First-principles data

Compound	Symmetry	Method	net magnetization [μB/atom]
W3O8	Pbam	r²SCAN+U+rVV10	0.00